Calculated properties

AsGa4P2Sb [I-4, No. 82]
functional: LDA
hole mass (harmonic mean over directions): 0.154 m_e

ordered AuTe0.5S1.5 [Cc, No. 9]
functional: mBEEF
remark: doubtful
hole mass (harmonic mean over directions): 0.814 m_e

B6NP5 [P-62m, No. 189]
functional: GFN1-xTB (tight binding)
hole mass (harmonic mean over directions): 0.295 m_e
highest zone-centre vibration of the computed cell: 1087 cm⁻¹

CuIn4AlTe8 [P-42m]
functional: PBEsol+D3(BJ)
remark: doubtful
hole mass (harmonic mean over directions): 0.198 m_e

ClCs2I3Mg [Immm, No. 71]
functional: r2SCAN
remark: doubtful
hole mass (harmonic mean over directions): 4.234 m_e

AgAuRb2Te2 [C2/m, No. 12]
functional: r2SCAN
hole mass (harmonic mean over directions): 0.836 m_e

ordered Mg0.75Cd0.25O [Imm2, No. 44]
functional: PBEsol
hole mass (harmonic mean over directions): 1.987 m_e
shear modulus (Hill average): 45.48 GPa
Young's modulus (Hill average): 121.7 GPa
Poisson's ratio (Hill average): 0.337
longitudinal speed of sound in a polycrystal: 6.617 km/s

BrCl5Rb2Ti [I4mm, No. 107]
functional: LDA
hole mass (harmonic mean over directions): 1.175 m_e

GeO8SiSn2 [C2/m, No. 12]
functional: LDA
hole mass (harmonic mean over directions): 1.364 m_e

Mg3Zn2Se2Te3 [R3m]
functional: r2SCAN
hole mass (harmonic mean over directions): 0.358 m_e

Al2AsB3P4 [R3m, No. 160]
functional: r²SCAN+D3(BJ)
hole mass (harmonic mean over directions): 0.397 m_e

AgCuGa2S2Te2 [C2, No. 5]
functional: optB88-vdW+U
hole mass (harmonic mean over directions): 0.203 m_e

Cd3Mg3Se5Te [P3m1, No. 156]
functional: optB88-vdW
hole mass (harmonic mean over directions): 0.301 m_e

Br6LaRb3 [R-3, No. 148]
functional: LAK
remark: doubtful
hole mass (harmonic mean over directions): 5.549 m_e

K2LiNaTe4Zn2 [C222, No. 21]
functional: PBEsol
remark: doubtful
hole mass (harmonic mean over directions): 0.585 m_e

Al6AsP5 [P-4m2, No. 115]
functional: r2SCAN
hole mass (harmonic mean over directions): 0.386 m_e